First-principles data

monoclinic MgNi4O5(O2)2 (P2/c)
functional: r2SCAN meta-GGA
modulus of rigidity: 28 GPa
Young's modulus: 76 GPa

cubic LiMgPtAl (F-43m)
functional: r2SCAN meta-GGA
modulus of rigidity: 54 GPa
Young's modulus: 137 GPa